DFT results

When Hf_S in free-standing monolayer 2H-WS₂ is calculated with r²SCAN+rVV10 (remark: such values missed their lab check), the transition level ε(0/+) measured from the VBM is 0.18 eV, the transition level ε(0/+) measured down from the CBM is 1.79 eV, the charge-state transition energy E(+1/0) on the absolute vacuum scale is -5.77 eV, the transition level ε(-/0) measured from the VBM is 2.44 eV, the transition level ε(-/0) measured down from the CBM is -0.46 eV and the charge-state transition energy E(0/-1) on the absolute vacuum scale is -3.51 eV. When the point defect Ba_Si in zinc blende Ge₀.₅Si₀.₅ is calculated with HSE06 (remark: not converged with the cell's size; a charge may not be stable), the transition level ε(-/0) measured from the VBM is 0.73 eV and the transition level ε(-/0) measured down from the CBM is 0.36 eV. We ran DD-PBE0 on r²SCAN geometries on an extra Sn atom in amorphous Al2O3 (mean over cells' lowest sites) (remark: not checked against measurements; a learned potential made the glass; this method may prefer other sites) and found that its transition level ε(2+/4+) measured from the VBM is 2.60 eV and its transition level ε(0/2+) measured from the VBM is 5.12 eV. We ran r²SCAN with HSE06 band edges on the point defect Re_C in 4H-SiC (2a site, CN = 4 (Si), d_avg = 1.89 Å) (remark: spin-orbit coupling matters here, and is left out; less sure for a partly filled d or f shell; the host's gap may be too narrow) and found that its transition level ε(0/+) measured from the VBM is 1.93 eV, its transition level ε(0/+) measured down from the CBM is 1.21 eV, its transition level ε(-/0) measured from the VBM is 2.54 eV and its transition level ε(-/0) measured down from the CBM is 0.60 eV. We ran r²SCAN with HSE06 band edges on Bi on Sn's site in Zn2SnO4 in P4122 (remark: spin-orbit coupling matters here, and is left out; the host's gap may be too narrow; this method missed its lab check) and found that its transition level ε(0/+) measured from the VBM is 2.28 eV, its transition level ε(0/+) measured down from the CBM is 0.99 eV, its transition level ε(-/0) measured from the VBM is 2.55 eV and its transition level ε(-/0) measured down from the CBM is 0.72 eV. When the point defect Cᵢ in β-Si₃N₄ (total magnetic moment 1 μB for q = +3 and 0 μB for q = +2, metastable configuration at q = +2) is calculated with r²SCAN (remark: this method missed its lab check), the transition level ε(2+/3+) measured from the VBM is 0.01 eV and the transition level ε(2+/3+) measured down from the CBM is 4.98 eV. When the point defect Ce_Zr in tetragonal ZrO₂ is calculated with r²SCAN with HSE06 band edges (remark: less sure for a partly filled d or f shell; the host's gap may be too narrow; not checked against measurements), the transition level ε(-/0) measured from the VBM is 3.99 eV and the transition level ε(-/0) measured down from the CBM is 1.72 eV. When O2 on Se's site in free-standing monolayer InSe is calculated with r²SCAN+rVV10 + SOC (remark: one charge is never the lowest in HSE06 (negative U); such values missed their lab check), the transition level ε(-/0) measured from the VBM is 2.38 eV, the transition level ε(-/0) measured down from the CBM is -0.33 eV, the charge-state transition energy E(0/-1) on the absolute vacuum scale is -3.86 eV, the transition level ε(2-/-) measured from the VBM is 2.12 eV, the transition level ε(2-/-) measured down from the CBM is -0.07 eV and the charge-state transition energy E(-1/-2) on the absolute vacuum scale is -4.12 eV. We ran r²SCAN+rVV10 + SOC on C-for-S substitution in a freestanding 1T-phase SnS₂ monolayer (remark: such values missed their lab check) and found that its transition level ε(-/0) measured from the VBM is 1.37 eV, its transition level ε(-/0) measured down from the CBM is 0.59 eV and its charge-state transition energy E(0/-1) on the absolute vacuum scale is -5.75 eV. We ran DD-r²SCAN on the point defect Fe_Ga in ZnGaInO₄ in P2/m (cation-ordered cell, minimum-energy defect configuration for every charge state) (remark: not checked against measurements) and found that its transition level ε(0/+) measured from the VBM is 0.87 eV, its pressure coefficient of ε(+1/0) − E_V is 5 meV/GPa and its d[E_C − ε(+1/0)]/dP is 18 meV/GPa. We ran HSE06 on r²SCAN geometries on interstitial Ru in a-Si:H with 10 at.% H (averaged over cells with only the lowest-energy site of each counted) (remark: not checked against measurements; a learned potential made the glass; an electronic state is unsure; charge or spin leaves the guest in some cells; inside a band) and found that its transition level ε(+/2+) measured from the VBM is -0.05 eV. When Mo-S vacancy pair on neighboring sites in free-standing single-layer 2H-MoS₂ is calculated with dielectric-dependent range-separated hybrid r²SCAN (remark: such values missed their lab check), the transition level ε(2-/-) measured from the VBM is 2.57 eV, the transition level ε(2-/-) measured down from the CBM is 0.19 eV and the charge-state transition energy E(-1/-2) on the absolute vacuum scale is -4.09 eV.